At the r2SCAN shifted to the HSE06 gap level, LiCdNbO4 (Cmcm) shows a direct absorption onset at α = 1 μm⁻¹ of 5.47 eV, a computed E_onset − E_g of 0.43 eV, a direct absorption onset at α = 10 μm⁻¹ of 6.29 eV, a direct optical absorption coefficient α at λ = 589 nm of 0.00 per μm and an ideal PCE at 0.5 μm absorber thickness (direct transitions only) of 0.0 %. According to r2SCAN+rVV10 shifted to the HSE06 gap, C8H8HoNO9 (P-1) (remark: 4f levels left out) has a direct absorption onset at α = 1 μm⁻¹ of 3.85 eV, a computed E_onset − E_g of 0.02 eV, a direct absorption onset at α = 10 μm⁻¹ of 3.86 eV, a direct optical absorption coefficient α at λ = 589 nm of 0.00 per μm and an ideal PCE at 0.5 μm absorber thickness (direct transitions only) of 0.2 %. According to r2SCAN shifted to the HSE06 gap, KHo(CO3)2 (C2/c) (remark: 4f levels left out) has a direct absorption onset at α = 1 μm⁻¹ of 7.08 eV, a computed E_onset − E_g of 0.81 eV, a direct absorption onset at α = 10 μm⁻¹ of 7.72 eV, a direct optical absorption coefficient α at λ = 589 nm of 0.00 per μm and an ideal PCE at 0.5 μm absorber thickness (direct transitions only) of 0.0 %. At the r2SCAN+rVV10 shifted to the HSE06 gap level, rhombohedral Au1 Cs3 Se2 (R-3c, rhombohedral) shows a direct absorption onset at α = 1 μm⁻¹ of 3.48 eV, a computed E_onset − E_g of 0.62 eV, a direct absorption onset at α = 10 μm⁻¹ of 3.81 eV, a direct optical absorption coefficient α at λ = 589 nm of 0.00 per μm and an ideal PCE at 0.5 μm absorber thickness (direct transitions only) of 1.5 %. According to r2SCAN shifted to the HSE06 gap, trigonal As2 Cs3 Er1 O8 (P-3m1, trigonal) (remark: 4f levels left out) has a direct absorption onset at α = 1 μm⁻¹ of 6.77 eV, a computed E_onset − E_g of 0.89 eV, a direct absorption onset at α = 10 μm⁻¹ of 7.15 eV, a direct optical absorption coefficient α at λ = 589 nm of 0.00 per μm and an ideal PCE at 0.5 μm absorber thickness (direct transitions only) of 0.0 %. According to r2SCAN+rVV10 shifted to the HSE06 gap, Cs2GaNpBr6 (C2/m) has a direct absorption onset at α = 1 μm⁻¹ of 3.58 eV, a computed E_onset − E_g of 0.30 eV, a direct absorption onset at α = 10 μm⁻¹ of 4.59 eV, a direct optical absorption coefficient α at λ = 589 nm of 0.00 per μm and an ideal PCE at 0.5 μm absorber thickness (direct transitions only) of 0.8 %. According to r2SCAN+rVV10 shifted to the HSE06 gap, PdF2 (P21/c) has a direct absorption onset at α = 1 μm⁻¹ of 2.85 eV, a computed E_onset − E_g of 0.15 eV, a direct absorption onset at α = 10 μm⁻¹ of 3.05 eV, a direct optical absorption coefficient α at λ = 589 nm of 0.00 per μm and an ideal PCE at 0.5 μm absorber thickness (direct transitions only) of 6.1 %. At the r2SCAN+U shifted to the HSE06 gap level, Sr2Ni(SeO3)2Cl2 (P21/c) shows a direct absorption onset at α = 1 μm⁻¹ of 5.25 eV, a computed E_onset − E_g of 0.25 eV, a direct absorption onset at α = 10 μm⁻¹ of 6.16 eV, a direct optical absorption coefficient α at λ = 589 nm of 0.00 per μm and an ideal PCE at 0.5 μm absorber thickness (direct transitions only) of 0.0 %. According to r2SCAN shifted to the HSE06 gap, monoclinic Cl1 H1 Na2 O1 (P21/m, monoclinic) has a direct absorption onset at α = 1 μm⁻¹ of 5.74 eV, a computed E_onset − E_g of 0.09 eV, a direct absorption onset at α = 10 μm⁻¹ of 6.89 eV, a direct optical absorption coefficient α at λ = 589 nm of 0.00 per μm and an ideal PCE at 0.5 μm absorber thickness (direct transitions only) of 0.0 %. At the r2SCAN shifted to the HSE06 gap level, rhombohedral C2 Ca1 Hg1 O6 (R-3, rhombohedral) shows a direct absorption onset at α = 1 μm⁻¹ of 4.65 eV, a computed E_onset − E_g of 0.86 eV, a direct absorption onset at α = 10 μm⁻¹ of 5.22 eV, a direct optical absorption coefficient α at λ = 589 nm of 0.00 per μm and an ideal PCE at 0.5 μm absorber thickness (direct transitions only) of 0.0 %. At the r2SCAN+rVV10 shifted to the HSE06 gap level, monoclinic Cl6 K2 Rb3 Tl1 (C2/m, monoclinic) shows a direct absorption onset at α = 1 μm⁻¹ of 5.21 eV, a computed E_onset − E_g of 0.03 eV, a direct absorption onset at α = 10 μm⁻¹ of 5.64 eV, a direct optical absorption coefficient α at λ = 589 nm of 0.00 per μm and an ideal PCE at 0.5 μm absorber thickness (direct transitions only) of 0.0 %. According to r2SCAN shifted to the HSE06 gap, trigonal Bi1 Ca1 O6 Ta1 (P-31c, trigonal) has a direct absorption onset at α = 1 μm⁻¹ of 3.44 eV, a computed E_onset − E_g of 0.27 eV, a direct absorption onset at α = 10 μm⁻¹ of 3.85 eV, a direct optical absorption coefficient α at λ = 589 nm of 0.00 per μm and an ideal PCE at 0.5 μm absorber thickness (direct transitions only) of 1.5 %.